| Compound | Theory | log10 k_fwd (s⁻¹) at 200 °C | log10 k_fwd (s⁻¹) at 300 °C | log10 k_fwd (s⁻¹) at 400 °C | log10 of the site-normalized backward rate constant in s⁻¹ at unit coverages, 300 °C |
|---|---|---|---|---|---|
| the reaction cyclo[CCH(O)CH2CH2CCHCH2CH2]* → cyclo[CCH(O)CH2CH2CCHCH2CH]* + H* on Ru(0001) | harmonic transition-state theory on RPBE//rev-vdW-DF2 | 10.3 | 10.8 | 11.2 | 7.6 |